{"formula": "3C-SiC", "case": "Mo replacing Si, 3C polytype, charge +1, spin 1/2, about D2d symmetry, nucleus: Si with 4 C at 1.88 to 1.89 Å, 6.18 Å from the atom with the most spin, mean of 8 alike", "xc": "DFT-HSE06", "remark": "the isotropic part lacks core polarization", "isotropic ²⁹Si hyperfine coupling a [MHz]": -1.60, "axial ²⁹Si hyperfine coupling b (A∥ = a + 2b) [MHz]": -0.13}